Computed values

NiCu₂Sn₂ (space group P6̄m2); r2SCAN+rVV10; DOS near E_F (about ±0.2 eV): 0.228 states/eV per atom
YAl2GaN4 (space group Pmm2); r2SCAN+rVV10; conduction-band effective mass: 0.57 mₑ
Mo₂RuNi (space group P4/mmm); DFT (PBEsol); frequency of the lowest Γ-point optical mode (negative values denote imaginary frequencies): 144.2 cm-1
MgHg₃Te₄ (space group P4̄3m); hybrid DFT (HSE06); atomic volume: 34.9 A^3/atom
PdNb₂Te₆ (space group C2/m); r2SCAN+rVV10; calculated band gap: 0.00 eV
Ag₂AlAsS₄ (space group P1), ε_biax = +1.6% in the (001) plane; DFT (PBEsol); atomic volume: 21.2 A^3/atom
BaCa₂SeO₆ (space group R3̄), ε_biax = +2% in the (0001) plane; DFT (r2SCAN); out-of-plane strain normal to (0001): -1.042 %
Sr₂AsBr (space group R3̄m), ε_biax = +3.6% in the (0001) plane; PET-OMAD-S (machine-learned potential); atomic volume: 33.2 A^3/atom
Rb₂ZnGeS₄ (space group I4̄2m); DFT (PBEsol); frequency of the lowest Γ-point optical mode (negative values denote imaginary frequencies): 55.21 cm-1; average ε_∞: 4.744; isotropically averaged refractive index n(λ → ∞): 2.178; birefringence (n_e − n_o): 0.277
Ba₂HfFeO₆ (space group Fm3̄m); SCAN; E_f: -2.98 eV per atom
MgZnSe2 (space group R3m), +3% biaxial strain in the (0001) plane; hybrid DFT (HSE06); calculated band gap: 2.38 eV
In4SnO8 (space group C2/m), -1.6% uniaxial strain along [001]; DFT (r2SCAN); calculated band gap: 1.71 eV
In3BAs3Sb (space group Pmm2); PET-MAD-S 1.6 (machine-learned potential); atomic volume: 25.3 A^3/atom
Mo₃Ag (space group Pm3̄n); WC (remark: without LO-TO splitting); highest phonon wavenumber at q = 0 (without LO–TO splitting): 236 cm-1
MgCd₃SeTe₃ (space group Pmm2), uniaxial strain ∥ [010]: +2%; DFT (PBEsol); atomic volume: 32.3 A^3/atom
GaAl₂P₃ (space group Imm2), under 2 GPa pressure; PBE0; calculated E_g (direct): 3.294 eV